First-principles data

Crystal & Symmetry & Method & Remark & Electron-phonon resistivity at 373 K along [100] [μΩ·cm] & Phonon-limited electrical resistivity along c at 373 K [μΩ·cm] & Average electrical resistivity over crystal directions at 373 K, phonon scattering only [μΩ·cm] \\
\hline
AlNTi2 & P63/mmc, No. 194 & r2SCAN + Boltzmann transport & this method missed its lab check & 21.7 & 32.5 & 24.4 \\